Simulation summary

[rev-vdW-DF2] (OH + H)/Si(100)-(2×1) with one pair on every dimer and all pairs oriented alike along the row, band of the Mo-O stretch of O bonded to Mo and Si (mixed with the Si-O stretch of O bonded to Mo and Si; one mode per cell) at the reacting site after the step O-H* + MoO2Cl2 → O-MoO2Cl* + HCl, in-plane cell area of 1.2 nm² (remark: not checked against measurements; the product may have lower forms): out-of-plane IR intensity per cell = 0.0 km/mol